Calculated properties

r²SCAN+rVV10 predicts that the reaction SiH3(NiPr2) → SiH3* + NiPr2* (SiH3(NiPr2) = (diisopropylamino)silane) on clean Ru(0001) surface (lateral cell area: 1.01 nm²) has a q$_{B}$(reacting Ru, TS) from Bader charge analysis of 0.23 e, a q$_{B}$(reacting Si, TS) from Bader charge analysis of 1.74 e and a q$_{B}$(reacting N, TS) from Bader charge analysis of -1.06 e.